Computed values

When Ba on Hf's site next to Sn on Hf's site in monoclinic HfO2 (P21/c) (charge -1, spin 1/2, about C1 symmetry, nucleus: Ba with 8 O at 2.38 to 3.21 Å, part of the defect, 4.43 Å from the atom with the most spin) is calculated with r2SCAN on HSE06 geometries, the quadrupole coupling eQVzz/h of ¹³⁷Ba is -120 MHz and the net spin on the atom (in its Voronoi cell) is 0.021 electrons.